Calculated properties

- beta-TiCl3 (P63/mcm), Zr substituting for Ti, 25% Zr: PBE (remark: doubtful: the k-mesh, or the interpolation on it, may be too coarse) spin polarization ratio near the Fermi energy 43.37 %, net spin magnetization integrated over the cell 0.648 μB, maximum spin magnetic moment on a single atom 0.198 μB
- monoclinic HfZr2VSe8 (C2/m, No. 12), freestanding sheet, N = 2 layers: PBE+D3(BJ) spin polarization ratio near the Fermi energy 81.30 %
- L10 FePt (P4/mmm), (110) surface, 11.4 Å film: PBE (remark: doubtful) spin polarization ratio near the Fermi energy -40.13 %
- CrMnSb2 (Pnnm), V substituting for Cr, 25% V: LDA (VWN) (remark: doubtful: the average over energy may be far from the value at the Fermi level itself, and can even change the other way) spin polarization ratio near the Fermi energy -3.21 %
- Cu2Sb-type manganese aluminum germanide, (100) slab, 3.8-Å-thick slab: PBEsol (remark: doubtful) spin polarization ratio near the Fermi energy -43.51 %
- aluminium, thin film exposing the (0001) face, about 12 Å thick, with cobalt in place of the outermost aluminum: r²SCAN spin polarization ratio near the Fermi energy -24.49 %, maximum spin magnetic moment on a single atom 1.580 μB
- rhombohedral sodium ferrite (R-3m, No. 166), (11-20) slab, 8.6-Å-thick slab: LDA (remark: doubtful) spin polarization ratio near the Fermi energy -70.07 %
- Fe2AlB2 (Cmmm), C substituting for B, 25% C: PBE spin polarization ratio near the Fermi energy -28.89 %, net spin magnetization integrated over the cell 5.385 μB, maximum spin magnetic moment on a single atom 1.399 μB
- Ni3Fe, (111) film, about 10 Å thick, with Pd for the outermost Ni: LDA (VWN) (remark: doubtful) spin polarization ratio near the Fermi energy -52.74 %
- B2 CoFe (Pm-3m, No. 221), Cr_Fe center, 1 in every 16 substituted: PBE spin polarization ratio near the Fermi energy -35.85 %, net spin magnetization integrated over the cell 72.46 μB, maximum spin magnetic moment on a single atom 2.839 μB
- hexagonal iron monosilicide (P63/mmc, No. 194), (10-10) slab, 7.2-Å-thick slab: PBE (remark: doubtful) spin polarization ratio near the Fermi energy -29.93 %
- tetragonal Fe2Co3Ni3 (P-4m2, No. 115): LDA spin polarization ratio near the Fermi energy -25.12 %, maximum spin magnetic moment on a single atom 2.568 μB
- tetragonal ScTaFeCo (P4mm, No. 99), (110) slab, 6.5-Å-thick slab: r²SCAN (remark: doubtful) spin polarization ratio near the Fermi energy -19.53 %
- cubic triiron silicide (Fm-3m, No. 225), (110) slab, 7.9-Å-thick slab: PBE spin polarization ratio near the Fermi energy -39.41 %, maximum spin magnetic moment on a single atom 2.656 μB
- β-H2CoO2, freestanding sheet, N = 3 layers: r²SCAN+rVV10 spin polarization ratio near the Fermi energy -100 %, maximum spin magnetic moment on a single atom 2.708 μB
- MnZn (Pm-3m), (110) surface, 10.4 Å film: PBEsol (remark: doubtful) spin polarization ratio near the Fermi energy -58.45 %
- rhombohedral LiFe6Ge4 (R-3m, No. 166), (0001) slab, 12.7-Å-thick slab: PBEsol (remark: doubtful) spin polarization ratio near the Fermi energy -53.64 %
- hexagonal CoAg (P-6m2, No. 187), (11-20) slab, 8.1-Å-thick slab: PBE spin polarization ratio near the Fermi energy -68.12 %, maximum spin magnetic moment on a single atom 1.809 μB
- bcc elemental iron (Im-3m, No. 229), Co_Fe center, 1 in every 32 substituted: LDA spin polarization ratio near the Fermi energy 28.93 %, maximum spin magnetic moment on a single atom 2.158 μB
- cubic NiAg (Pm-3m, No. 221), (110) slab, 8.5-Å-thick slab: PBE (remark: doubtful) spin polarization ratio near the Fermi energy -75.14 %
- Cu3Au-type PtNi3, (111) slab, 10.6-Å-thick slab: PBEsol spin polarization ratio near the Fermi energy -71.02 %, maximum spin magnetic moment on a single atom 0.760 μB
- orthorhombic CoNiCu (Imm2, No. 44), (010) slab, 3.6-Å-thick slab: PBE spin polarization ratio near the Fermi energy -75.79 %, maximum spin magnetic moment on a single atom 1.907 μB
- CsCl-type iron rhodium, (110) slab, 12.6-Å-thick slab: PBEsol spin polarization ratio near the Fermi energy -63.61 %, maximum spin magnetic moment on a single atom 3.198 μB
- hexagonal HfMnGe (P-62m, No. 189), (10-10) slab, 22.6-Å-thick slab: PBEsol (remark: doubtful) spin polarization ratio near the Fermi energy -27.18 %